DFT results

Formula & Space group & System & Theory & Remark & tin-119 hyperfine tensor eigenvalue with the smallest absolute value [MHz] & Principal ¹¹⁹Sn hyperfine coupling constant of intermediate magnitude [MHz] & Largest-magnitude ¹¹⁹Sn A-tensor principal component [MHz] \\
\hline
IGZO & P2/m & substitutional tin on the gallium site adjacent to an oxygen self-interstitial, Ga and Zn ordered in rows, charge 0, spin 1/2, about C1 symmetry, nucleus: Sn with 6 O at 2.00 to 2.21 Å, part of the defect, 3.9 Å from the atom with the most spin & HSE06 hybrid DFT & this charge is never the stable one; the isotropic part lacks core polarization & 117 & 129 & 131 \\
rutile SnO2 & P42/mnm & Mg on Sn's site, charge +1, spin 3/2, about Cs symmetry, nucleus: Sn with 6 O at 2.01 to 2.16 Å, 2.16 Å from the atom with the most spin, mean of 2 alike & HSE06 hybrid DFT & a lower, rearranged state exists; the ground state is unsure; the isotropic part lacks core polarization & 45.7 & 46.9 & 51.7 \\
diamond cubic silicon & - & tin-vacancy complex, charge 0, spin 1, about D3d symmetry, nucleus: Sn with 6 Si at 2.86 Å, part of the defect, 2.86 Å from the atom with the most spin & HSE06 hybrid DFT & the ground state is unsure; the isotropic part lacks core polarization & 547 & 571 & 571 \\